DFT results

formula & system & theory & remark & solute segregation energy at the as-cleaved fracture surface, no redistribution to more stable sites, relative to a substitutional site in bulk Mo (negative means attraction to the surface) [eV] \\
\hline
Re solute atom at the Σ9 (114) symmetric tilt grain boundary about the [1-10] axis in body-centred cubic Mo & one segregated atom for every 0.84 nm² of boundary & DFT-r2SCAN & not checked against measurements & 0.16 \\